crystal  symmetry  case  functional  remark  result
orthorhombic BePt6RhSiTi  Imm2, no. 44  -  r2SCAN meta-GGA  -  smallest zone-centre mode Grüneisen parameter γ_i (ω > 50 cm⁻¹) 1.67; Grüneisen constant of the highest-wavenumber vibration at the Brillouin zone centre 2.06; slope of wavenumber versus pressure for the highest mode at the Brillouin zone centre 4.07 cm⁻¹ per GPa; maximum phonon frequency ω_max at the Gamma point (no NAC) 460 cm^-1; pressure coefficient of the highest-frequency Raman mode 4.07 cm⁻¹ per GPa; B (hydrostatic compression) 233 GPa
orthorhombic BiInNi2ThZr  Fdd2, no. 43  -  r2SCAN meta-GGA  -  magnetic moment per atom 0.00 μB per atom
tetragonal Be2N8Si5  P-42m, no. 111  -  r2SCAN meta-GGA  -  mass per unit volume 3.30 g/cm³; formation energy with respect to competing phases 109 meV atom⁻¹; cohesive energy 5.85 eV per atom
monoclinic Cu3GeNbO11Ta2  C2/c, no. 15  -  r2SCAN+U  -  mass per unit volume 7.29 g/cm³; formation energy with respect to competing phases 45 meV atom⁻¹
Cs3AgAl4O8  Cmcm  -  r2SCAN meta-GGA  -  E_f -2.62 eV per atom
Ni3InGaGe  P-6m2  spin-orbit: if heavy  r2SCAN meta-GGA  -  phonon contribution to the resistivity at T = 300 K along the best-conducting axis 5.84 micro-ohm cm; resistivity anisotropy ρ_max/ρ_min 5.11; r2SCAN Ziman electron-phonon resistivity at 77 K, SOC-corrected where applicable 1.99 micro-ohm cm; d ln ρ_e-ph/dT at T = 300 K (r2SCAN, SOC-corrected where applicable) 0.362 % per K; electron transport relaxation time τ_tr at 300 K (Drude model, r2SCAN, incl. any SOC correction) 15.1 fs; unscreened free-carrier plasma energy (r2SCAN meta-GGA, any SOC correction included) 5.07 eV
monoclinic ClOSb  P21/c, no. 14  gap: HSE06, wavelength: 193, period: 100, width: 30, height: 150  an index that was given by hand  with an index that was given by hand  wire-grid polarizer extinction ratio at 193 nm 50.5 dB; WGP transmittance at 193 nm 28 %; refractive index n of the film at 193 nm 2.20; k (film, λ = 193 nm) 1.20
alpha-CuMoO4  P-1, no. 2  temperature: 300  HSE06 hybrid DFT  without scattering by spins  HSE06 BTE lattice thermal conductivity κ_L in the best-conducting direction at 300 K 1.65 W/m-K; average lattice thermal conductivity without isotope scattering at 300 K from the Boltzmann transport equation using HSE06 1.13 W/m-K; BTE-calculated a-axis lattice thermal conductivity κ_L at T = 300 K at the HSE06 level 1.65 W/m-K; lattice thermal conductivity along the b axis at 300 K from the Boltzmann transport equation with HSE06 0.98 W/m-K; component of the lattice thermal conductivity tensor along c at 300 K (DFT-HSE06, BTE) 0.90 W/m-K